{"compound": "GaAl3AsSb3", "space_group": "P3m1", "system": "+1.2% uniaxial strain along [0001]", "method": "DFT-r2SCAN", "remark": "without LO-TO splitting", "ω_max(Γ) [cm⁻¹]": 348}
{"compound": "In2PAs", "space_group": "P3m1, no. 156", "system": "+1.2% (0001) biaxial strain", "method": "DFT-r2SCAN", "remark": "without LO-TO splitting", "ω_max(Γ) [cm⁻¹]": 323}